Simulation summary

HSE06 hybrid DFT gives an N atom (bonded to 4 Ga at 1.87 to 2.02 Å; 3.2 Å from the defect's centre; 5.9 Å into the GaN from the interface at the N face (000-1) of GaN) at an N vacancy (charge +3; 6.0 Å into the GaN from the interface at the N face (000-1) of GaN) in a stack of GaN with Si3N4 films on its polar faces (remark: one small model of the interface) a q_IAO(N) in the ground state of -0.84 e.
HSE06 hybrid DFT gives an N atom (bonded to 1 Si at 1.78 Å and 3 Ga at 2.00 to 2.01 Å; bonded to the added Si; 1.5 Å into the GaN from the interface at the Ga face (0001) of GaN) at a Ga dangling bond (backed by three N) with Si in place of the Ga (charge +1; spin moment 1 μB; 1.0 Å into the GaN from the interface at the Ga face (0001) of GaN) in a stack of Al2SiO5/GaN(0001) (remark: one small model of the interface) a q_IAO(N) in the ground state of -0.89 e.
HSE06 hybrid DFT gives an N atom (bonded to 3 Ga at 1.85 to 1.86 Å; 0.0 Å from the defect's centre; 1.1 Å into the GaN from the interface at the N face (000-1) of GaN) at an N dangling bond (backed by three Ga) (charge -1; 1.1 Å into the GaN from the interface at the N face (000-1) of GaN) in a stack of HfO2/GaN(0001) (remark: one small model of the interface) a q_IAO(N) in the ground state of -0.93 e.
HSE06 hybrid DFT predicts that an added N atom (bonded to 3 Ge at 1.91 to 1.92 Å; 1.2 Å into the Ge from the interface) at a Ge dangling bond (backed by three Ge) with N in place of the Ge (charge -1; spin moment 1 μB; 1.2 Å into the Ge from the interface) in a stack of Ge(001) with an overlayer of Al2O3 (remark: one small model of the interface) has a q_IAO(N) in the ground state of -0.84 e.